DFT results

r²SCAN run on tetragonal AgBHg2Se4 (I-4), point defect K_{Ag}, 1 out of 4 finished: calculated occupied-unoccupied gap = 0.107 eV
LDA run on wolframite-type nickel molybdate, point defect Ca_{Mo}, with 25% calcium (remark: not the ground state) finished: calculated occupied-unoccupied gap = 0.000 eV
mBEEF run on cubic AlCoMn2 (F-43m), point defect Pt_{Al}, 1 out of 8 (remark: doubtful: the moment doesn't fit the electron count, so bands are partly filled on this k-mesh) finished: calculated occupied-unoccupied gap = 0.000 eV
SCAN+rVV10 run on HfS2Te2Zr, free-standing 2D crystal finished: calculated occupied-unoccupied gap = 0.000 eV
r²SCAN run on rhombohedral Ge2Si4Sn (R3m), neutral point defect V_{Si} (site 2 of 8), 42 atoms per supercell finished: calculated occupied-unoccupied gap = 0.000 eV
DD-RSH-CAM run on β-germanium nitride (P63/m), point defect Ag_{Ge}, with 8.33% silver finished: calculated occupied-unoccupied gap = 2.294 eV, total spin magnetic moment of the cell = 1 Bohr magnetons, largest single-site spin moment (m_max) = 0.672 Bohr magnetons
HSE06 run on monoclinic Cu8Hg4ISn4Te15 (Cm) finished: calculated occupied-unoccupied gap = 0.000 eV
PBEsol run on monoclinic Bi4MgSr2Zn (C2), neutral point defect V_{Mg}, 32 atoms per supercell finished: calculated occupied-unoccupied gap = 0.000 eV
vdW-DF2 run on rhombohedral Cr3GaSe8Zn2 (R-3m) (remark: not the ground state) finished: calculated occupied-unoccupied gap = 0.023 eV
HSE06 run on orthorhombic ordered SnSe0.25Te0.75 (Cmmm), neutral point defect V_{Se}, 32 atoms per supercell finished: calculated occupied-unoccupied gap = 0.105 eV
r²SCAN run on triclinic Ge7S3SeTe3 (P1), neutral point defect V_{Se}, 70 atoms per supercell finished: calculated occupied-unoccupied gap = 0.000 eV
HSE06 run on monoclinic CdHg6Te7 (Cm) finished: calculated occupied-unoccupied gap = 0.101 eV
PBE0 run on monoclinic Br2Cl2Hf (P2/c), point defect S_{Br}, 1 out of 12 finished: calculated occupied-unoccupied gap = 2.686 eV, total spin magnetic moment of the cell = 1 Bohr magnetons, largest single-site spin moment (m_max) = 0.616 Bohr magnetons
HSE06 run on cubic BiSb3Y4 (Pm-3m), point defect Te_{Bi}, 1 out of 4 finished: calculated occupied-unoccupied gap = 0.000 eV
GAM run on tetragonal palladium oxide, point defect P_{O}, 1 out of 16 finished: calculated occupied-unoccupied gap = 0.000 eV
LDA run on monoclinic Al2Ga3P3Sb2 (Cm), neutral point defect Cu_{i}, 30 atoms per supercell finished: calculated occupied-unoccupied gap = 0.000 eV
HSE06 run on Y4Ge7 (P21) finished: calculated occupied-unoccupied gap = 0.000 eV
LDA run on layered lithium niobite, point defect B_{O}, 1 out of 16 (remark: doubtful: the moment doesn't fit the electron count, so bands are partly filled on this k-mesh) finished: calculated occupied-unoccupied gap = 0.000 eV
vdW-DF-cx run on monoclinic ordered Ga0.75Al0.25Sb (Pm) finished: calculated occupied-unoccupied gap = 0.074 eV
r2SCAN+rVV10 run on tetragonal titanium disulfide (I41/amd), point defect Zr_{Ti}, 1 out of 8 finished: calculated occupied-unoccupied gap = 0.000 eV
DD-RSH-CAM run on monoclinic Al4Ga2N3P3 (Cm), neutral point defect V_{Ga} (3-fold site), 24 atoms per supercell finished: calculated occupied-unoccupied gap = 0.000 eV, largest single-site spin moment (m_max) = 0.410 Bohr magnetons
r²SCAN run on monoclinic AlGe8Sn5Te14 (Cm), far configuration finished: calculated occupied-unoccupied gap = 0.000 eV
HSE06 run on triclinic niobium pentoxide (P-1), point defect Co_{Nb}, 1 out of 8 finished: calculated occupied-unoccupied gap = 1.374 eV, total spin magnetic moment of the cell = 4 Bohr magnetons, largest single-site spin moment (m_max) = 2.261 Bohr magnetons
HSE06 run on trigonal Fe2HfO9Sr3 (P-3m1), point defect Mn_{Fe}, 1 out of 6 (remark: doubtful: the cells may differ in a second way, such as a distortion that only some of them made, so their differences needn't come from the stated change) finished: calculated occupied-unoccupied gap = 0.768 eV, largest single-site spin moment (m_max) = 3.885 Bohr magnetons
r2SCANh+SOC run on hexagonal N7Nb5Ta2 (P-6m2), point defect P_{N} (site 3 of 4), with 4.76% phosphorus (remark: doubtful) finished: calculated occupied-unoccupied gap = 0.094 eV
r²SCAN run on stannite Cu2SiTe4Zn (I-42m), point defect Nb_{Si}, 1 out of 4 finished: calculated occupied-unoccupied gap = 0.102 eV
PBEsol run on In4Ga3AlAs8 (Pm), neutral As vacancy (site 7 of 8), 32-atom cell finished: calculated occupied-unoccupied gap = 0.000 eV
r²SCAN run on pyrite-type palladium pernitride (Pa-3), neutral point defect H_{i}, 48 atoms per supercell finished: calculated occupied-unoccupied gap = 0.000 eV
B3LYP run on rhombohedral Al3B4O12Tb (R32) finished: calculated occupied-unoccupied gap = 5.856 eV, largest single-site spin moment (m_max) = 5.881 Bohr magnetons
r2SCAN+D3(BJ)-ATM run on tetragonal ordered Sc0.625In0.375N (P4mm), point defect S_{N} (site 8 of 8), with 6.25% sulfur finished: calculated occupied-unoccupied gap = 0.000 eV
HSE06 run on monoclinic Ge6SSnTe6 (Cm), neutral point defect V_{Te} (site 5 of 6), 42 atoms per supercell finished: calculated occupied-unoccupied gap = 0.000 eV
optB88-vdW run on tetragonal ordered Sn0.4Si0.6 (I-4m2) finished: calculated occupied-unoccupied gap = 0.065 eV